Calculated properties

| formula | theory | remark | result |
|---|---|---|---|
| MoSe$_2$ (0001) with a Sr$_4$As$_2$O (001) overlayer | r2SCAN+rVV10 | - | work of separation 0.493 J/m²; shortest distance across 3.15 Å; interface dipole -0.914 eV |
| MgMoN$_2$ (10-10) with a CuGaTe$_2$ (103) overlayer | r2SCAN+rVV10 | - | work of separation 1.42 J/m²; shortest distance across 2.03 Å; interface dipole 1.15 eV |
| SrMg$_2$As$_2$ (0001) with a ThSe$_2$ (001) overlayer | r2SCAN+rVV10 | - | work of separation 1.16 J/m²; shortest distance across 2.54 Å; interface dipole 0.785 eV |
| Sr$_2$Ge (100) with a LiOH (001) overlayer | r2SCAN+rVV10 | - | work of separation 0.712 J/m²; shortest distance across 2.50 Å; interface dipole -1.71 eV |
| ZrTe$_3$ (001) with a Na (100) overlayer | r2SCAN+rVV10 | - | work of separation 0.980 J/m²; shortest distance across 3.08 Å; contact potential -2.18 eV |
| Nb$_3$Te (111) with an Au (111) overlayer | r2SCAN+rVV10 | - | work of separation 3.28 J/m²; shortest distance across 2.77 Å; contact potential 1.75 eV |
| MoN-terminated MoN (11−20) with an Au (001) overlayer | r2SCAN+rVV10 | - | work of separation 2.50 J/m²; work of adhesion (at most twice the metal's surface energy) 2.50 J/m²; spacing 2.25 Å |
| Pa (110) with a FeCo (110) overlayer | r2SCAN+rVV10 | - | work of separation 3.91 J/m²; shortest distance across 2.63 Å; contact potential 1.44 eV |
| hexagonal MoS$_2$ (0001) with a CrSb (10-10) overlayer | r2SCAN+rVV10 | this method failed a lab check: work of separation | work of separation 0.341 J/m² |
| NiAl(110) on La2O3(0001) (A-type sesquioxide structure) | r2SCAN+rVV10 | this method failed a lab check: a work of adhesion's change between two substrates | work of separation 1.05 J/m²; work of adhesion (at most twice the metal's surface energy) 1.05 J/m²; contact angle 118 degrees |
| InGaP$_2$ (100) [zincblende (110)] with an Al (110) overlayer, lattice match 4 | r2SCAN+rVV10 | this method failed a lab check: work of separation | work of separation 1.14 J/m² |
| cubic CdSe (110) with a Sc$_2$C (0001) overlayer | r2SCAN+rVV10 | this method failed a lab check: work of separation | work of separation 2.24 J/m² |
| P4/mmm BaNb7O9(001) on I4/mmm In(001) | r2SCAN+rVV10 | - | work of separation 0.830 J/m²; shortest distance across 2.81 Å; contact potential -1.11 eV |
| hexagonal NbN (10-10) with a Nb$_3$Ge (110) overlayer | r2SCAN+rVV10 | - | work of separation 3.61 J/m²; shortest distance across 1.99 Å; contact potential -1.93 eV |
| Ba$_4$As$_2$O (001) with a trigonal La$_2$O$_3$ (01-11) overlayer | r2SCAN+rVV10 | - | work of separation 0.557 J/m²; shortest distance across 2.66 Å; interface dipole -0.0545 eV |
| Cu (111) with a Ti$_2$O (0001) overlayer | r2SCAN+rVV10 | - | work of separation 4.08 J/m²; shortest distance across 2.43 Å; contact potential -0.172 eV |
| Si (100) with a CdTe (110) overlayer, lattice match 2 | r2SCAN+rVV10 | - | work of separation 1.16 J/m²; shortest distance across 2.50 Å; interface dipole -0.633 eV |
| La$_2$Pd$_2$O$_5$ (110) with a SrPd$_5$ (0001) overlayer | r2SCAN+rVV10 | this method failed a lab check: work of separation | work of separation 1.80 J/m² |
| Ca$_2$SiO$_4$ (010) with a V$_2$AlC (0001) overlayer | r2SCAN+rVV10 | this method failed a lab check: work of separation | work of separation 1.34 J/m² |
| AlP (110) with a NaI (110) overlayer | r2SCAN+rVV10 | - | work of separation 0.313 J/m²; shortest distance across 2.71 Å; interface dipole -0.825 eV |
| CaCO$_3$ (0001) with an YOF (0001) overlayer | r2SCAN+rVV10 | - | work of separation 0.673 J/m²; shortest distance across 2.18 Å; interface dipole -0.147 eV |
| CaCN$_2$ (01-12) with a TiTe$_2$ (0001) overlayer | r2SCAN+rVV10 | this method failed a lab check: work of separation | work of separation 0.317 J/m² |
| ZnSnAs$_2$ (101) with a Sn (101) overlayer | r2SCAN+rVV10 | this method failed a lab check: work of separation | work of separation 0.788 J/m² |
| OsAl$_2$ (001) with a Pt (100) overlayer | r2SCAN+rVV10 | this method failed a lab check: work of separation | work of separation 5.43 J/m² |